DFT results

formula; system; functional; remark; core-level Ga 2p binding-energy shift (relative to its element's mean in the defect-free film) [eV]
low-density non-crystalline InGaZnO4 (mass density 5.53 g/cm³); "Ga atom (neighbours O at 1.81, 1.84 and 1.89 Å; H at 1.63 Å; nearest metal Ga at 2.99 Å; 1.63 Å from the defect) at an O vacancy holding one H (charge +1; as H on metal; the missing O was bonded to 1 In, 1 Ga and 1 Zn; nearest metals Ga at 1.7 Å, Zn at 2.0 Å, In at 2.3 Å, Ga at 2.8 Å and Ga at 3.3 Å)"; r2SCAN ΔSCF; "not checked against measurements; a learned potential made the glass; includes a lasting rearrangement of the glass; without the cell's charged background, about 0.2 eV higher per unit of positive charge"; 0.86